First-principles data

Calculations on C16H15NO3S2 (space group P-1) with r²SCAN+rVV10 yield a formation energy of -0.1 eV/atom.

Calculations on Al2S3 (space group Cmc21) with r²SCAN+rVV10 yield a mean electron effective mass of 0.58 m_e.

Calculations on Rb₃ScNp₂O₉ (space group P3̄m1) with HSE06 yield a calculated least direct gap of 3.45 eV.

With r²SCAN+rVV10, we obtain for K9InSe7 (space group P21/c) a nearest neighbours (Se–Se) of 2.45 Å, a nearest neighbours (In–Se) of 2.58 Å and a nearest neighbours (K–Se) of 3.17 Å.

With r2SCAN, we obtain for LaIr₂GaSi (space group I4mm) a mean interband ε2 from 800 to 2500 nm of 18.

Calculations on V₄SiC₃ (space group P6₃/mmc) with r2SCAN yield an electrons per atom (filled shells, V 3d) of 3.9, a band centre from the Fermi level (filled shells, V 3d) of -3.44 eV, an electrons per atom (filled shells, Si 3p) of 2.8, a band centre from the Fermi level (filled shells, Si 3p) of -4.33 eV, an electrons per atom (filled shells, C 2p) of 3.3 and a band centre from the Fermi level (filled shells, C 2p) of -4.78 eV.

With r²SCAN+rVV10, we obtain for Ba₃PbBr₈ (space group I4/mmm) a volume of 36 Å³/atom.

With r2SCAN, we obtain for ZnGa3ON3 (space group P1) an elastic constant (C45) of 0.9 GPa, an elastic constant (C46) of 0.5 GPa and an elastic constant (C56) of 0.1 GPa.

Calculations on CsRb₂VSe₄ (space group I4̄2m) with r²SCAN+rVV10 yield an electrons per atom (filled shells, Se 4p) of 4.8 and a band centre from the valence band top (filled shells, Se 4p) of -1.36 eV.

With r²SCAN+rVV10, we obtain for La₂Ir₂Te (space group P6₃/mmc) an absorption of a small sphere in water (400 to 700 nm) of 9.4 μm²/μm³ and an absorption of a small sphere in water (700 to 1350 nm) of 3.0 μm²/μm³.

With r²SCAN+U, we obtain for Tl₂MoF₅ (space group C2/c) a mean spins with what they induce (Mo) of 3 μB.

With r2SCAN, we obtain for AcPdI (space group R3̄m) a r2SCAN gap without the coupling of 0.47 eV.